Computed values

* hexagonal lanthanum oxide (P3̄m1), Y substitutional on La next to an O self-interstitial, charge -2, on the O site with 4 La at 2.37 to 2.45 Å, atom: O with 4 La at 2.26 to 3.06 Å and 4 O at 2.69 to 2.85 Å, part of the defect: PBEsol ΔSCF on r²SCAN geometries (remark: such values missed their lab check) ΔE_B(O 1s) relative to the perfect-crystal O site average -0.64 eV
* α-cristobalite SiO₂(101) surface with 4.9 single silanol groups per nm², O atom (in H2IO3Si; bonded to H and O; accepting an H bond from O, donating an H bond to O) of the adsorbed product of the step O-SiH2I* + O3 → O-SiHI(OOOH)* (earlier: SiH2I2 binds at O-H and loses I as HI), 0.61 nm⁻² coverage: PBEsol ΔSCF on r²SCAN+rVV10 geometries (remark: not checked against measurements; the product may have lower forms) O 1s binding energy shift relative to O bonded to O in gas-phase O₃ -2.05 eV
* amorphous Al2O3 on amorphous In3GaZn2O8, O atom (bonded to 1 H at 0.98 Å, 2 In at 2.11 to 2.26 Å and 1 Zn at 2.18 Å; bonded to the added H; 6.2 Å into the amorphous In3GaZn2O8 from the interface) at an O vacancy with added 2 H (charge +4; 6.8 Å into the amorphous In3GaZn2O8 from the interface) in a stack: PBEsol ΔSCF on HSE06 geometries (remark: atoms' shifts narrowly missed their lab check; one small model of the interface; includes a wider rearrangement of the stack; an unsure alignment; the passivant doesn't stay bonded at the defect; the defect has rebonded away from its first site) core-level shift (CLS) of O 1s from its mean binding energy inside the pristine (defect-free) amorphous In₃GaZn₂O₈ 2.03 eV, initial-state component of the O 1s binding-energy shift, referenced to the average peak position inside the pristine a-In₃GaZn₂O₈ 1.50 eV, ΔBE(O 1s), final-state component, w.r.t. avg. BE inside defect-free a-In₃GaZn₂O₈ 0.53 eV
* Ga₂O₃ (amorphous), O atom (neighbours Ga at 1.86 Å (which has 4 O), Ga at 1.92 Å (5 O), Ga at 1.98 Å (6 O)), pristine structure from quench run 8: r²SCAN ΔSCF (remark: not checked against measurements; a learned potential made the glass) O 1s core-level shift (CLS) from the mean O binding energy in the pristine film -0.88 eV
* SiO₂/GaN stack with interfaces on the polar GaN faces, O atom (bonded to 4 Ga at 1.91 to 2.08 Å; 0.2 Å from the defect's centre; 1.4 Å into the GaN from the interface at the Ga face (0001) of GaN) at an N vacancy (charge +3; 1.3 Å into the GaN from the interface at the Ga face (0001) of GaN) in a stack: PBEsol ΔSCF on HSE06 geometries (remark: atoms' shifts narrowly missed their lab check; one small model of the interface; includes a wider rearrangement of the stack; atoms move off their sites; not converged with the cell's size) O 1s core-level shift relative to the same atom in the defect-free structure 2.67 eV, contribution of initial-state effects to the oxygen 1s XPS shift compared with the same atom without the defect 3.82 eV
* a-GaZnO (Ga:Zn = 1:1), O atom (of a hydroxyl; neighbours Ga at 1.88 Å (which has 4 O), Zn at 2.00 Å (5 O); H at 0.966 Å; 0.97 Å from the defect) at interstitial H (charge +1; as a hydroxyl; nearest metals Ga at 2.4 Å, Zn at 2.4 Å, Ga at 3.0 Å, Zn at 3.1 Å and Zn at 3.5 Å): r²SCAN ΔSCF (remark: a learned potential made the glass; without the cell's charged background, about 0.2 eV higher per unit of positive charge) O 1s core-level shift (CLS) from the mean O binding energy in the pristine film 1.96 eV
* adsorbate-free cubic-phase TaN(100) with structural distortion, O atom (bonded to C, and to Ta of the surface; one of 4 alike) of intact adsorbed dicobalt hexacarbonyl tert-butylacetylene, 0.65 nm⁻² coverage: r²SCAN ΔSCF on r²SCAN+rVV10 geometries (remark: not checked against measurements; the thin slab distorts; the surface is metastable, as it has a lower form; a lower magnetic state wasn't used; partly dissociated, with a bond stretched by over 18%; the slab is probably too thin, so it may be 0.4 eV off) ΔE_B(O 1s) + Φ(adsorbate-free surface), relative to gaseous Co2(CO)6(HC≡CtBu), O bonded to C -4.20 eV, initial-state part of the O 1s shift (relative to O bonded to C in gaseous CCTBA, after adding the adsorbate-free surface's work function) -1.82 eV, final-state (screening) part of the O 1s shift (relative to O bonded to C in gaseous CCTBA, after adding the adsorbate-free surface's work function) -2.38 eV
* SiO2 on Si(110), O atom (bonded to 3 Si at 1.76 to 1.81 Å; 2.4 Å from the defect's centre; 0.3 Å into the Si from the interface) at interstitial H (charge +1; 0.1 Å into the amorphous SiO2 from the interface) in a stack: r²SCAN ΔSCF on HSE06 geometries (remark: atoms' shifts narrowly missed their lab check; one small model of the interface; atoms move off their sites) O 1s core-level shift relative to the same atom in the defect-free structure 2.32 eV